DFT results

| formula | symmetry | case | method | remark | result |
|---|---|---|---|---|---|
| reaction Co(tmeda)Cl2* + Si* → Co(tmeda)Cl* + SiCl* on Co/Si-terminated CoSi(100) precovered with 14.1 Si per nm² | - | 1.56 nm² cell, tmeda: tetramethylethylenediamine | r2SCAN+rVV10//rev-vdW-DF2 | the same calculation in rev-vdW-DF2 missed its lab check on clean surfaces' barriers; the surface itself rearranges; an adsorbed state may be short-lived; the energy of spin polarization is rev-vdW-DF2's; the slab's lower magnetic state isn't used | Ea relative to separately adsorbed reactants 0.74 eV |
| reactant complex of the gas-phase ligand exchange Ru(Me-amd)2(CO)2 + AlH3 → RuH(Me-amd)(CO)2 + AlH2(Me-amd) | - | singlet; Me-amd: N,N'-dimethylacetamidinate | ωB97X-D3(BJ) | - | Ru-N bond length (bond that breaks during the reaction) 2.10 angstrom; Mayer bond order for the ruthenium–nitrogen bond that undergoes cleavage in the reaction 0.83; Al-H bond length (bond that breaks during the reaction) 1.60 angstrom; Mayer bond order for the aluminum–hydrogen bond that undergoes cleavage in the reaction 0.93; Ru–H distance (bond formed in the reaction) 3.85 angstrom; Mayer bond order of the Ru–H bond formed in the reaction 0.00 |
| the reaction Ti(C2H5)Br3* → TiBr3* + C2H5* on Al-terminated γ-TiAl(110) | - | - | RPBE//rev-vdW-DF2 | this method puts whole depositions too far uphill; may include the slab's own magnetism | reaction energy relative to isolated adsorbed species, without coadsorbate interactions -0.05 eV |
| aqueous cleavage of the Si-Si bond of SiH2-SiH2 in the ring SiH2(SiH2)3 (a cluster model of amorphous silicon) by HF | - | 3 additional explicit water molecules, 1 M etchant, associative mechanism | ωB97M-V/SMD//B3LYP-D4 | this method missed its lab check; the change with temperature is unreliable | maximum Gibbs energy rise from the reactants or any minimum to a later transition state at 80 °C 82.7 kJ mol⁻¹; log10(k_Eyring/s⁻¹) per bond at 80 °C with 1 mol/L etchant 0.6 |
| O-site F dopant in amorphous InGaZnO (In/Ga/Zn = 2/1/3) | - | mean across sites | DD-PBE0 | a learned potential made the glass; not checked against measurements; the sites that gave a value needn't be typical | O-vacancy filling reaction energy vs. ½F2 (q_empty = +2, q_filled = +1, EF at CBM, favorable below zero) -4.70 eV |
| isolated Mo adatom on graphene | - | unreacted with the surface | r2SCAN+rVV10 | this method missed its lab check | single-atom adsorption strength relative to the gas-phase atom (higher = more strongly bound) 0.29 eV |
| reaction Ni(tmeda)Cl2* + Al(N(CH3)2)2* → Ni(tmeda)Cl* + Al(N(CH3)2)2Cl* on Al/Ni-terminated NiAl(110) | - | tmeda: tetramethylethylenediamine | harmonic transition-state theory on r2SCAN+rVV10//rev-vdW-DF2 | the same calculation in rev-vdW-DF2 missed its lab check on barriers; no saddle was found on the path | log10 of the forward rate coefficient in s⁻¹ per surface site at 200 °C, for unit coverages of the reactants 10.0; log10 of the forward rate coefficient in s⁻¹ per surface site at 300 °C, for unit coverages of the reactants 10.7; log10 of the forward rate coefficient in s⁻¹ per surface site at 400 °C, for unit coverages of the reactants 11.2; log₁₀(k_−1/s⁻¹), reverse step, per site with θ = 1 for each reacting adsorbate, T = 300 °C 0.4 |
| gaseous SiI3N(C(CH3)(NCH3))(CH3) | - | - | PBE0-D3(BJ) | - | dipole moment (magnitude) 7.55 D; ε_HOMO -6.57 eV; calculated HOMO–LUMO separation 5.02 eV; zero-point vibration energy 357.1 kJ mol⁻¹; S° at 298 K 532 J/(mol K) |
| SiH2(NMe2)2 adsorbed on α-quartz SiO2(0001) with 9.7 geminal silanols per nm² | - | coverage 0.70 per nm², intact | HSE06-D3//r2SCAN+rVV10 | the same calculation in r2SCAN+rVV10 missed its lab check | adsorbate binding energy Eb (more negative = stronger binding) -0.64 eV |
| InGaZnO4 quenched into the amorphous state at 3 K ps⁻¹ | - | H atom (no metal; nearest O at 2.88 and 2.93 Å; H at 0.767 Å) at an O vacancy holding two H (charge +1; as H2; the missing O was bonded to 1 In, 1 Ga and 1 Zn; nearest metals In at 2.1 Å, Zn at 2.4 Å, Zn at 2.9 Å, Ga at 3.0 Å and Ga at 3.2 Å) | HSE06 on r2SCAN geometries | not checked against measurements; a learned potential made the glass; it may ionize in a larger cell; this form is never the stable one in HSE06 | isotropic ¹H HFCC -29.7 MHz; A_min(¹H) (hyperfine principal value of smallest magnitude) -4.3 MHz; principal ¹H hyperfine coupling constant of intermediate magnitude -42.0 MHz; ¹H hyperfine coupling tensor principal component (largest in magnitude) -42.7 MHz |
| isolated neutral Br–Hf atom pair | - | lowest state found, referenced to the free atoms | scalar-relativistic PBE0 | not checked against measurements | V(r = 0.35 Å) 8632.6 eV; V(r = 0.4 Å) 5870.4 eV; V(r = 0.45 Å) 4132.0 eV; V(r = 0.5 Å) 2973.6 eV; V(r = 0.6 Å) 1562.6 eV; V(r = 0.7 Å) 866.3 eV |
| reaction of [B(OH)3] with C6H8O7 in water to give [B(C6H6O7)(OH)(H2O)] and H2O | - | ligand, in any protonation state: citrate | LC-ωPBE-D3(BJ)/SMD//B3LYP-D4 with no outer waters | not checked against measurements, and ωB97M-V/SMD's mean absolute error on binding constants is 8.1 log units | logarithm of the equilibrium constant (log_10 K) at 25 °C -2.1 |
| CH3CH(CH2)NC(CH2)NC(CH3)CH3(ads) on NiSi(111) with Ni/Si termination | - | - | rev-vdW-DF2 | the surface itself rearranges | sum of net atomic Bader charges over the adsorbate -2.46 e; adsorbate-induced work function change, one adsorbate per 1.54 nm² -0.76 eV; highest unscaled harmonic adsorbate frequency ω_max 3119 cm^-1 |
| intermetallic Au2TiAl | Fm-3m | - | HSE06 | not checked against measurements; the lattice has imaginary phonons at 295 K in one or more functionals; this method has a lower state, which isn't used | ρ₀λ figure of merit in the constant-mean-free-path approximation 13.4 ×10⁻¹⁶ Ω m² |
| WSe2 (tungsten selenide) | P6_3/mmc | cleavage on the (0001) plane, 2H polytype, cleavage across the 3.25 Å gap between adjacent Se planes | rev-vdW-DF2 on rescaled r2SCAN+rVV10 geometries | not checked against measurements | relaxed work of separation W_sep in the 1×1 surface cell (both surfaces combined) 0.366 J m-2; unrelaxed work of separation (both surfaces combined) 0.366 J m-2; peak traction for rigid separation, estimated at the r2SCAN+rVV10 peak opening 1.75 GPa |
| anatase-phase TiO2 with 1 Y substituted for Ti and 1 H inserted interstitially in a cell of 8 formula units | - | lowest-energy configuration in the search, zero-stress geometry, symmetry P1, a ≤ b along the parent anatase axes, single-domain crystal at constant strain, 0 K | PBEsol | the same calculation in r2SCAN+rVV10 missed its lab check; functionals disagree over twofold along one direction; the cell is polar, so this may be a frozen ferroelectric's response | lowest eigenvalue of ε(0) 24.9; intermediate principal component of the diagonalized static dielectric tensor 44.7; highest principal value of the static permittivity tensor 109 |
| amorphous Si3N4 with 4.3 NH2 and 4.3 NH per nm² | - | etch step (*N)2SiF2 + H2O(g) → (*N)SiF2(OH) + *NH (H2O breaking the Si-N back bond; once the site has reacted with 1 HF; the site also has a dative bond to *NH), at the Si that starts bonded to F at 1.64, F at 1.68, N at 1.86, N at 1.96 and N at 1.97 Å, whose 1.96 Å bond breaks, 1.16 nm² cell | r2SCAN+rVV10 | its edge-sharing tetrahedra may be unusually reactive; one patch of a glass that a learned potential made; one site of one small amorphous model; other bonds change too; the surface is metastable, as it has a lower form | ΔZPE_rxn (separated reactants → product) 0.15 eV |
| fcc-Cu Σ9(114) GB (symmetric tilt, [1-10] axis) | - | - | r2SCAN | this method missed its lab check; a lower structure may exist | excess energy of the grain boundary per unit area 0.664 J m-2; excess volume per unit interface area 0.12 angstrom |
| a single Ru adatom on Ru(0001) with Cu in a quarter of its top layer | - | - | transition-state theory on PBEsol with r2SCAN+rVV10's prefactor | not checked against measurements; the added element's arrangement is assumed | Γ_hop per path in the easiest direction at 25 °C 4.8e-10 s⁻¹; Γ_hop per path in the easiest direction at 100 °C 1.3e-05 s⁻¹; Γ_hop per path in the easiest direction at 250 °C 1.5 s⁻¹; Γ_hop per path in the easiest direction at 400 °C 910 s⁻¹ |
| the transition state of the gas-phase oxidative addition RhCl(CO) + NH3 → RhH(NH2)Cl(CO) | - | singlet path | ωB97X-D3(BJ) | - | magnitude of ν_imag 973 cm^-1; Hirshfeld group charge Q of the atoms originating from the first reactant 0.05 e |
| vacuum-separated ZrO2 (111) slab containing 5 cation planes and constructed from the non-centrosymmetric orthorhombic structure (space group Pca2_1) | - | polar axis [001], 4 added O (peroxo) per side per 46 Å² cell | r2SCAN+rVV10 | not checked against measurements | E_rel of the parent crystal (reference: bulk monoclinic P21/c) 34.8 meV per cation; vacuum level difference between the polar faces (positive minus negative) -1.22 eV; IP − IP_bare (each from the bulk valence band edge and averaged over both faces) 0.52 eV |
| α-Al2O3 | R-3c | V_{O}-V_{O} associate, charge -1, spin 1/2, about Ci symmetry, nucleus: O with 4 Al at 1.84 to 1.99 Å, 3.97 Å from the atom with the most spin, mean of 2 alike | PBEsol on HSE06 geometries | - | isotropic hyperfine parameter a for ¹⁷O -46.2 MHz; oxygen-17 anisotropic hyperfine constant b, defined by A∥ = a + 2b -2.64 MHz; ¹⁷O CQ 2.36 MHz; Voronoi atomic spin population ρ 0.023 electrons |
| a-TiO2 | - | one H2O molecule, transition-state structure in one cell's limiting constriction, whose centre lies 2.04 Å from the nearest atom of the undistorted network, shortest contact 1.59 Å from guest H to host O | r2SCAN+rVV10 | a learned potential made the glass; for the intact gas, which may also react with the glass; the gas only turns or shifts at the saddle; a lower path may be missing | sum of the net Bader charges of the molecule's atoms -0.01 e; largest bond distance within the molecule 0.990 angstrom; largest shift in position of a host atom 0.46 angstrom; E_strain (glass) 1.26 eV |
| oxygen interstitial (O_i) in amorphous In-Ga oxide with In:Ga = 1:2 | - | - | HSE06 | a learned potential made the glass; not checked against measurements, and a related check on crystals missed | standard deviation of the (0/-2) charge transition level over sites 0.19 eV; σ[ε(0/-2) − EV] over sites 0.21 eV |